{"formula": "In₃Rh₂La₃(010)", "sg": "No. 12", "case": "7.2 Å thick layer", "xc": "GGA-PBEsol", "γ_surf [J m-2]": 1.18}
{"formula": "Rh₂Cr", "case": "slab model of the (001) surface, thickness of about 11 Å, with substitution of the outermost Cr by W", "xc": "TM", "work function [eV]": 5.05}
{"formula": "NiRuTi₂Sb₂(110)", "sg": "No. 122", "case": "10.6 Å thick layer", "xc": "r²SCAN", "electron affinity [eV]": 4.07}
{"formula": "Al₂Zn₃Ag₂", "sg": "No. 12", "xc": "r²SCAN", "unit-cell parameter a [Å]": 8.639, "unit-cell parameter b [Å]": 3.808, "unit cell dimension c [Å]": 6.690}
{"formula": "ZnPd₂CoSc₄", "sg": "No. 166", "case": "neutral point defect V_Sc (next to 3 Co, 4 Pd, 6 Sc and 1 Zn), 32-atom cell, μi = μi(pure element)", "xc": "r2SCAN+rVV10", "defect formation energy [eV]": 1.57}
{"formula": "In5Ga2AlN8", "sg": "P3m1", "case": "neutral Ga vacancy (site 2 of 2), 48-atom cell", "xc": "GGA-PBEsol", "remark": "doubtful: the moment doesn't fit the electron count, so bands are partly filled on this k-mesh", "total magnetization of the cell [μ_B]": 2.892, "maximum local spin moment [μ_B]": 0.542}
{"formula": "Bi₂Mg₂Sr(100)", "sg": "No. 12", "case": "9.8 Å thick layer", "xc": "WC", "remark": "doubtful: it includes the strain energy of another functional's geometry", "γ_surf [J m-2]": 0.67}
{"formula": "AgPdSrSi₂(100)", "sg": "No. 119", "case": "6.5 Å thick layer", "xc": "GGA-PBEsol", "γ_surf [J m-2]": 1.14}
{"formula": "Ba2RuO2Se2", "sg": "C2/m", "case": "(010) surface, 10.0 Å film", "xc": "HSE12s", "computed electronic band gap [eV]": 0.68}
{"formula": "MgHgSi2P4", "sg": "I-4", "xc": "GGA-PBEsol", "direction-averaged optical dielectric constant": 11.21, "directionally averaged long-wavelength refractive index": 3.347}
{"formula": "Rh₂Si(100)", "sg": "No. 62", "case": "5.4 Å thick layer", "xc": "HSE", "near-Fermi-level density of states (DOS, window half-width ≈ 0.2 eV) [states/eV per atom]": 0.335}
{"formula": "Ti5In", "sg": "Amm2", "case": "(010) surface, 4.4 Å film", "xc": "GGA-PBEsol", "near-Fermi-level density of states (DOS, window half-width ≈ 0.2 eV) [states/eV per atom]": 1.694}
{"formula": "Ga₂Cu₅Mg", "sg": "No. 123", "case": "neutral point defect Cu_Ga (8-fold site), 32-atom cell, μi = μi(pure element)", "xc": "HSE", "remark": "doubtful: it includes the strain energy of another functional's geometry", "defect formation energy [eV]": 0.63}
{"formula": "V", "sg": "No. 227", "xc": "r²SCAN", "near-Fermi-level density of states (DOS, window half-width ≈ 0.2 eV) [states/eV per atom]": 1.428}
{"formula": "In2GaNSb2", "sg": "P3m1", "case": "(11-20) surface, 8.2 Å film", "xc": "HSE", "computed electronic band gap [eV]": 0.55}
{"formula": "AlGaSe₃", "sg": "No. 12", "case": "nanosheet, 2-layer slab", "xc": "PBEsol+D3(BJ)", "electron affinity [eV]": 4.47}